Computed values

crystal & space group & case & functional & result \\
\hline
Ta3Rh5 & Cmmm & -0.8% biaxial strain in the (001) plane & GGA-PBEsol & DOS within ~0.2 eV of E$_{F}$ 0.833 states/eV per atom; energy difference ΔE with respect to the unstrained lattice 1.750 meV/atom; average of the two in-plane principal stresses (tension taken as positive) -2.455 GPa \\
CaRuPtSi$_{2}$ & I-4m2, No. 119 & - & GGA-PBEsol & DOS within ~0.2 eV of E$_{F}$ 0.315 states/eV per atom; modulus of rigidity (Hill average) 87.12 GPa; Hill-averaged Young's modulus 216.9 GPa; second-order elastic constant C$_{11}$ 264.4 GPa; second-order elastic constant C$_{12}$ 111.1 GPa; second-order elastic constant C$_{13}$ 77.60 GPa \\
TiNbCN & P4mm, No. 99 & - & r²SCAN & DOS within ~0.2 eV of E$_{F}$ 0.403 states/eV per atom \\
Pt$_{2}$CuAl & Fm-3m, No. 225 & - & r²SCAN & DOS within ~0.2 eV of E$_{F}$ 0.443 states/eV per atom; average Fermi velocity 6.594 10⁵ m/s; orientationally averaged unscreened plasma frequency 7.009 eV; direction-averaged ρλ 8.349 10⁻¹⁶ Ω m²; total-energy difference E − E_I4/mmm 52.74 meV/atom \\
Heusler NbNi$_{2}$Ga & Fm-3m, No. 225 & - & r²SCAN+SOC & DOS within ~0.2 eV of E$_{F}$ 0.567 states/eV per atom \\
La$_{3}$Sb$_{2}$Te & P-3m1, No. 164 & - & GGA-PBEsol & DOS within ~0.2 eV of E$_{F}$ 0.375 states/eV per atom \\
Au3B2 & R-3c & on the lattice of Pt3B2 & M11-L & DOS within ~0.2 eV of E$_{F}$ 0.290 states/eV per atom \\
PtAu$_{3}$ & Pm-3m, No. 221 & on the lattice of PtPd3 & HSE12s & DOS within ~0.2 eV of E$_{F}$ 0.277 states/eV per atom; average Fermi velocity 10.97 10⁵ m/s \\
LaNiSn$_{2}$Ge & I4mm, No. 107 & - & HISS & DOS within ~0.2 eV of E$_{F}$ 0.212 states/eV per atom \\
YAu$_{2}$Si$_{2}$ & I4/mmm, No. 139 & - & vdW-DF3-opt2 & DOS within ~0.2 eV of E$_{F}$ 0.242 states/eV per atom \\
Co$_{2}$PdSn$_{4}$ & R-3m, No. 166 & +2.25% biaxial strain in the (0001) plane & HSE & DOS within ~0.2 eV of E$_{F}$ 0.443 states/eV per atom; energy difference ΔE with respect to the unstrained lattice 11.25 meV/atom; average of the two in-plane principal stresses (tension taken as positive) 4.063 GPa \\
LuCoC$_{2}$ & Amm2, No. 38 & +0.75% shear strain between [001] and [010] & HSE & DOS within ~0.2 eV of E$_{F}$ 0.172 states/eV per atom; energy difference ΔE with respect to the unstrained lattice 0.309 meV/atom; shearing stress (τ) 1.170 GPa \\